Calculated properties

When TiSi2 (Fm-3m) is calculated with PET-OMat-S (machine-learned potential) (remark: doubtful: the cell is unstable against strain in DFT), the single-crystal elastic constant C11 is 35.16 GPa, the single-crystal elastic constant C12 is 128.4 GPa and the single-crystal elastic constant C44 is 3.71 GPa. When cubic ClFMn (F-43m) is calculated with PBE (remark: not the ground state), the single-crystal elastic constant C11 is 145.5 GPa, the single-crystal elastic constant C12 is 32.45 GPa, the single-crystal elastic constant C44 is -154.1 GPa and the highest spin magnetic moment among all atomic sites is 4.443 Bohr magnetons. We ran MACE-MPA-0+D3(BJ) (machine-learned potential) on RbNaSeO4 (P-3m1) and found that its single-crystal elastic constant C11 is 52.10 GPa, its single-crystal elastic constant C12 is 24.14 GPa, its single-crystal elastic constant C13 is 8.83 GPa, its single-crystal elastic constant C33 is 101.3 GPa and its single-crystal elastic constant C44 is -1.86 GPa. We ran PET-OMat-S (machine-learned potential) on tetragonal Se4WZr (P4/mmm) and found that its single-crystal elastic constant C11 is 99.14 GPa, its single-crystal elastic constant C12 is 104.1 GPa, its single-crystal elastic constant C13 is 48.22 GPa, its single-crystal elastic constant C33 is 175.2 GPa and its single-crystal elastic constant C44 is 8.15 GPa. When cubic CaCdPt2 (Fm-3m) is calculated with PBEsol (remark: doubtful: the cell is unstable against strain in DFT), the single-crystal elastic constant C11 is 73.75 GPa, the single-crystal elastic constant C12 is 134.3 GPa and the single-crystal elastic constant C44 is 62.82 GPa. We ran PET-OMAD-S (machine-learned potential) on trigonal CaSb2Sn2 (P-3m1) and found that its single-crystal elastic constant C11 is 48.20 GPa, its single-crystal elastic constant C12 is 55.62 GPa, its single-crystal elastic constant C13 is 26.19 GPa, its single-crystal elastic constant C33 is 58.44 GPa and its single-crystal elastic constant C44 is 13.23 GPa. When trigonal Au3Cd2 (P-3m1) is calculated with SevenNet-0 (machine-learned potential), the single-crystal elastic constant C11 is 92.92 GPa, the single-crystal elastic constant C12 is 87.98 GPa, the single-crystal elastic constant C13 is 63.16 GPa, the single-crystal elastic constant C33 is 116.0 GPa and the single-crystal elastic constant C44 is 9.69 GPa. When trigonal CHgSSi (P3m1) is calculated with MACE-MPA-0 (machine-learned potential) (remark: doubtful: it relaxed to a cell whose proportions differ from the given one's by over 8%), the single-crystal elastic constant C11 is 91.93 GPa, the single-crystal elastic constant C12 is 84.12 GPa, the single-crystal elastic constant C13 is 77.49 GPa, the single-crystal elastic constant C33 is 87.31 GPa and the single-crystal elastic constant C44 is -14.60 GPa.